Calculations on two-layer pseudowollastonite (calcium metasilicate) (+1% biaxial strain in the (001) plane) with DFT-PBEsol yield a strain energy of 0.891 meV per atom and an average in-plane stress (tensile positive) of 1.076 GPa.
Calculations on CsKNa$_{2}$Te$_{2}$ [P4mm, tetragonal] (+1.2% biaxial strain in the (110) plane) with PET-OMat-S (machine-learned potential) yield a strain energy of 0.943 meV per atom and an average in-plane stress (tensile positive) of 0.316 GPa.
Calculations on Ru$_{2}$NiAl$_{3}$ [P$\bar{3}$m1, trigonal] (+3% biaxial strain in the (0001) plane) with SevenNet-0 (machine-learned potential) yield a strain energy of 20.27 meV per atom and an average in-plane stress (tensile positive) of 8.173 GPa.
With DFT-r2SCAN, we obtain for Ca$_{4}$OS$_{3}$ [Pmn2$_{1}$, orthorhombic] (+1.2% shear strain between [100] and [010]) a strain energy of 0.027 meV per atom and a shear stress of 0.030 GPa.
Calculations on Mg$_{2}$CdZnTe$_{4}$ [P$\bar{4}$m2, tetragonal] (+3% biaxial strain in the (110) plane) with PET-OMAD-S (machine-learned potential) yield a strain energy of 6.961 meV per atom and an average in-plane stress (tensile positive) of 1.122 GPa.
With SG4, we obtain for GaAl4N5 [Imm2] (-0.5% uniaxial strain along [100]) a strain energy of 0.290 meV per atom and a tension-positive uniaxial stress of -1.533 GPa.
Calculations on Nb8Ni3Ru [C2/m] (-3% biaxial strain in the (001) plane) with PET-OMAD-S (machine-learned potential) yield a strain energy of 18.93 meV per atom and an average in-plane stress (tensile positive) of -6.896 GPa.
With PET-OMAD-S (machine-learned potential), we obtain for SiSn [P6$_{3}$mc, hexagonal] (+1% biaxial strain in the (0001) plane) a strain energy of 1.968 meV per atom and an average in-plane stress (tensile positive) of 1.161 GPa.
Calculations on Pb$_{3}$CdSe$_{4}$ [C2/m, monoclinic] (-1.5% biaxial strain in the (010) plane) with DFT (LDA) yield a strain energy of 3.853 meV per atom and an average in-plane stress (tensile positive) of -1.611 GPa.
Calculations on MgZnS$_{2}$ [I$\bar{4}$2d, tetragonal] (+3% uniaxial strain along [110], other dimensions held) with MS1 yield a strain energy of 6.778 meV per atom and a tension-positive uniaxial stress of 3.453 GPa.
With DFT (LDA), we obtain for B3As2Sb [Imm2] (+3% uniaxial strain along [010], other dimensions held) a strain energy of 11.61 meV per atom and a tension-positive uniaxial stress of 8.220 GPa.
With DFT-r2SCAN, we obtain for Cu2HgBrCl2I [P1] (-0.8% biaxial strain in the (001) plane) a strain energy of 0.232 meV per atom and an average in-plane stress (tensile positive) of -0.170 GPa.
Calculations on Sr2AsCl [R-3m] (+3% biaxial strain in the (0001) plane, other dimensions held) with DFT-r2SCAN yield a strain energy of 14.27 meV per atom and an average in-plane stress (tensile positive) of 2.292 GPa.
Calculations on magnesium boron nitride [P4/mmm, tetragonal] (-1% uniaxial strain along [001]) with DFT-PBEsol yield a strain energy of 0.946 meV per atom and a tension-positive uniaxial stress of -2.558 GPa.
Calculations on InAlN$_{2}$ [R3m, rhombohedral] (-1.6% biaxial strain in the (10-10) plane) with DFT-r2SCAN yield a strain energy of 7.315 meV per atom and an average in-plane stress (tensile positive) of -5.485 GPa.
With rMS-RPBEl, we obtain for InAl2NAs2 [P3m1] (-1.5% biaxial strain in the (0001) plane) a strain energy of 5.401 meV per atom and an average in-plane stress (tensile positive) of -2.708 GPa.
With DFT-PBEsol, we obtain for c-zirconium(IV) nitride (-2% biaxial strain in the (001) plane) a strain energy of 14.17 meV per atom and an average in-plane stress (tensile positive) of -11.07 GPa.
With SevenNet-l3i5 (machine-learned potential), we obtain for NbRh [P4/mmm, tetragonal] (+1.6% biaxial strain in the (100) plane) a strain energy of 5.446 meV per atom and an average in-plane stress (tensile positive) of 3.420 GPa.
Calculations on In$_{3}$AlN$_{4}$ [P$\bar{4}$3m, cubic] (+2% biaxial strain in the (001) plane, other dimensions held) with r2SCAN+rVV10 yield a strain energy of 11.18 meV per atom and an average in-plane stress (tensile positive) of 6.275 GPa.
With DFT-r2SCAN, we obtain for 2H-silicon carbide (-1.5% uniaxial strain along [0001]) a strain energy of 4.257 meV per atom and a tension-positive uniaxial stress of -8.766 GPa.
Calculations on rock-salt hafnium mononitride [Fm$\bar{3}$m, cubic] (+5.4% shear strain between [110] and [001]) with optB88-vdW (remark: doubtful) yield a strain energy of 12.13 meV per atom.
Calculations on Ga$_{3}$AlPAs$_{3}$ [R3m, rhombohedral] (+2.4% biaxial strain in the (11-20) plane) with GFN1-xTB (tight binding) yield a strain energy of 9.654 meV per atom and an average in-plane stress (tensile positive) of 2.745 GPa.
With PET-OMAD-S (machine-learned potential), we obtain for Sr$_{3}$CuAg$_{2}$As$_{3}$ [R32, rhombohedral] (-2% biaxial strain in the (10-10) plane) a strain energy of 7.096 meV per atom and an average in-plane stress (tensile positive) of -2.462 GPa.
Calculations on CsKIn2Pb2 [P4mm] (+2.25% shear strain between [100] and [001]) with DFT-HSE06 yield a strain energy of 0.197 meV per atom and a shear stress of 0.102 GPa.
Calculations on tetragonal silicon disulfide [I$\bar{4}$2d, tetragonal] (-1.6% biaxial strain in the (001) plane) with PET-OMat-S (machine-learned potential) yield a strain energy of 0.835 meV per atom and an average in-plane stress (tensile positive) of -0.365 GPa.
Calculations on NaSr$_{2}$AcTe$_{2}$Se$_{2}$ [P2/m, monoclinic] (+3% uniaxial strain along [010], other dimensions held) with DFT-r2SCAN yield a strain energy of 6.672 meV per atom and a tension-positive uniaxial stress of 2.046 GPa.
With DFT-PBEsol, we obtain for Ba$_{2}$SrCl$_{6}$ [P$\bar{6}$2m, hexagonal] (+3% shear strain between [1-100] and [0001]) a strain energy of 1.513 meV per atom and a shear stress of 0.606 GPa.
Calculations on ZnN$_{6}$ [P2$_{1}$/c, monoclinic] (-0.75% uniaxial strain along [010]) with r2SCAN+D3(BJ) yield a strain energy of 0.063 meV per atom and a tension-positive uniaxial stress of -0.134 GPa.
Calculations on Cr3Si-type Mo$_{3}$Sn (+0.8% biaxial strain in the (110) plane) with PET-MAD-S 1.6 (machine-learned potential) yield a strain energy of 2.308 meV per atom and an average in-plane stress (tensile positive) of 2.788 GPa.
With r2SCANh, we obtain for Ir$_{2}$SnPb$_{3}$ [Pn$\bar{3}$m, cubic] (+1.5% shear strain between [001] and [110]) a strain energy of 0.686 meV per atom and a shear stress of 0.649 GPa.
With PET-OMAD-S (machine-learned potential), we obtain for InGa$_{5}$Sb$_{6}$ [R3, rhombohedral] (-1% biaxial strain in the (0001) plane) a strain energy of 1.929 meV per atom and an average in-plane stress (tensile positive) of -1.059 GPa.
Calculations on In$_{2}$AlGaAs$_{2}$Sb$_{2}$ [Pm, monoclinic] (+3% biaxial strain in the (001) plane) with DFT-r2SCAN yield a strain energy of 17.73 meV per atom and an average in-plane stress (tensile positive) of 3.100 GPa.